Calculated properties

At the r2SCAN meta-GGA level, hcp Al in P63/mmc (+1.6% uniaxial strain along [0001]) (remark: doubtful: the k-mesh, or the interpolation on it, may be too coarse) shows a cell parameter a of 2.813 Å, a mean nearest-neighbour distance of 2.813 Å, a distance from aluminum to the closest atom in its first coordination shell of 2.813 Å, a maximum first-shell Al–neighbour separation r_max of 2.859 Å and a strain averaged over the two transverse directions of -0.280 %. At the RS-DDH level, Ga2Li2S3Te in C2 shows a computed band gap of 3.76 eV. According to r2SCAN+D3(BJ), C10H9NO2 in P2_1 has a cell parameter a of 7.297 Å, a c-axis lattice parameter of 13.26 Å, a density ρ of 1.401 g/cm³, a mean nearest-neighbour distance of 1.149 Å, a cell angle beta (conventional cell) of 97.99 deg and a distance from oxygen to the closest atom in its first coordination shell of 1.211 Å. According to HSE06 hybrid DFT, Ag2Si2Y in I4/mmm has a computed band gap of 0.00 eV. At the r2SCAN meta-GGA level, CuTiF6 (copper(II) hexafluorotitanate) in P-31c shows a density ρ of 3.924 g/cm³, a mean nearest-neighbour distance of 1.892 Å, a cell parameter a of 4.906 Å, a c-axis lattice parameter of 9.153 Å and a mean Ti-site bond distance (CN = 6) of 1.877 Å. According to optB88-vdW, Si3C2Sn in P3m1 (at 4 GPa) has an average DOS within approximately ±0.4 eV of the Fermi level of 0.108 states/eV per atom. According to r2SCAN meta-GGA, Mn2RuPd6 in Fmmm (remark: doubtful) has a net spin moment of 0.70 Bohr magnetons per atom. At the r2SCAN+D3(BJ) level, S4SeTeTi3 in P3m1 shows a cell parameter a of 3.473 Å, a c-axis lattice parameter of 17.81 Å, a density ρ of 4.270 g/cm³, a mean nearest-neighbour distance of 2.482 Å, a distance from sulfur to the closest atom in its first coordination shell of 2.430 Å and a maximum first-shell S–neighbour separation r_max of 2.439 Å. According to r2SCAN meta-GGA, HgTe (mercuric telluride) in P6_3/mmc (external pressure of 4 GPa) (remark: doubtful) has an average DOS within approximately ±0.2 eV of the Fermi level of 0.396 states/eV per atom. At the DFT (PBEsol) level, rhombohedral perovskite LaNiO3 (+1.5% biaxial strain parallel to (0001)) shows an average DOS within approximately ±0.2 eV of the Fermi level of 0.414 states/eV per atom, an E_strained − E_unstrained of 4.290 meV/atom and a ⟨σ∥⟩ (tension positive) of 4.338 GPa. At the r2SCAN meta-GGA level, CdGeO8Zn5 in Immm (keeping the Zn5CdSnO8 lattice) shows an E_onset (α = 10 μm⁻¹) of 3.431 eV, a reflectance at 589 nm of 13.98 %, a real part of the complex refractive index at 589 nm of 2.194, a k at 589 nm of 0.012, a real part of the complex refractive index at 193 nm of 2.082 and a k at 193 nm of 0.653. According to PET-OMat-S+D3(BJ) (machine-learned potential), ClLi4N in R-3m (+1.5% biaxial strain parallel to (10-10)) has an E_strained − E_unstrained of 1.613 meV/atom and a ⟨σ∥⟩ (tension positive) of 1.456 GPa. According to PET-OMat-S (machine-learned potential), Mg2Pt3Si in R-3m has a lowest zone-center optical phonon frequency (negative if imaginary) of -25.94 1/cm. At the mBJ level, chalcopyrite silver aluminium telluride ((100) biaxial strain, ε∥ = +3%, ε⊥ = 0) shows an effective mass of electrons of 0.18 m_0. According to DFT (PBEsol), Ba3Se4Zn in R-3c (+1.6% [0001] uniaxial strain, lateral dimensions fixed) has an E_onset (α = 10 μm⁻¹) of 2.851 eV, a reflectance at 589 nm of 23.85 %, a real part of the complex refractive index at 589 nm of 2.908, a k at 589 nm of 0.062, a real part of the complex refractive index at 193 nm of 1.515 and a k at 193 nm of 2.108. According to PET-OMat-S (machine-learned potential), Ta3Re4Si in Pmmm (remark: without LO-TO splitting) has an ω_max(Γ) of 297 1/cm.